Within DFT-HSE06, Sr2TmNbO6 (Imm2) is found to have an E$_{form}$ of -3.19 eV atom⁻¹.
FeLa$_2$Sb$_4$ (P$\bar{4}$m2) was studied in DFT-r2SCAN, where its largest atomic magnetic moment equals 2.84 μ_B, its net magnetization equals 0.00 T and its abs((N_↑ − N_↓)/(N_↑ + N_↓)) at E$_F$ equals 0.0 %.
Within PBE0, rutile F$_2$Mn is found to have a PBE0 band gap of 5.56 eV. In the lab, F2Mn (P42/mnm) shows a band gap of 9.0 eV (rutile).
Within r2SCAN+U, Ba$_2$La$_2$Mn$_4$O$_{11}$ (Pmmm) is found to have an E$_{form}$ of -2.81 eV atom⁻¹.
Within r2SCAN+rVV10, CoTaTe2 (P21/c) is found to have a calculated band gap E$_g$ of 0.00 eV.
AlO$_6$SbSr$_2$ (Cmcm) was studied in DFT-r2SCAN, where its volumetric mass density equals 5.91 g/cm^3 and its cohesion energy equals 5.43 eV atom⁻¹.
Within DFT-r2SCAN, Mo$_2$NiO$_7$ (P2$_1$) is found to have a total magnetic moment per atom of 0.00 μ_B/atom.
Within DFT-HSE06, AuCsO$_2$ (Cmcm) is found to have a calculated band gap E$_g$ of 3.34 eV.